Computed values

Within r²SCAN, an O atom (bonded to 2 In and 2 Zn; 3.89 Å from the defect) at interstitial H (charge +1; as a hydroxyl; nearest metals Ga at 2.4 Å, In at 2.7 Å, Zn at 2.9 Å, In at 2.9 Å and Zn at 3.2 Å) in a-InGaZnO4 at a low density of 4.75 g/cm³ (remark: not checked against measurements; a learned potential made the glass; without the cell's charged background, about 0.2 eV higher per unit of positive charge; with the core hole its sign may differ) is found to have an initial-state contribution to the O 1s binding energy shift from the average over O atoms in the defect-free film of 0.42 eV and an O 1s BE shift (initial state only, same atom, defective minus pristine) of 0.23 eV.